- tetragonal GaHf2Sb3 in P-4m2: r2SCAN elongation of the equilibrium shape 1, flatness of the equilibrium shape 1.203, share of the equilibrium shape on its main form of face 24 %, mean surface energy of the equilibrium shape 1.02 J/m², formation energy of a 5 nm particle -0.333 eV per atom, sphericity of the equilibrium shape 0.95
- hexagonal In2Ca in P6_3/mmc: r2SCAN+rVV10 elongation of the equilibrium shape 1, flatness of the equilibrium shape 1.1, share of the equilibrium shape on its main form of face 45 %, mean surface energy of the equilibrium shape 0.96 J/m², formation energy of a 5 nm particle -0.399 eV per atom, sphericity of the equilibrium shape 0.97
- tetragonal Ta8Ti in I4/mmm: r2SCAN+rVV10 elongation of the equilibrium shape 1.02, flatness of the equilibrium shape 1, mean surface energy of the equilibrium shape 2.79 J/m², formation energy of a 5 nm particle 0.418 eV per atom, sphericity of the equilibrium shape 0.96
- orthorhombic RuSrO3: r2SCAN elongation of the equilibrium shape 1.07, flatness of the equilibrium shape 1.03, share of the equilibrium shape on its main form of face 25 %, mean surface energy of the equilibrium shape 1.339 J/m², formation energy of a 5 nm particle -1.924 eV per atom, sphericity of the equilibrium shape 0.95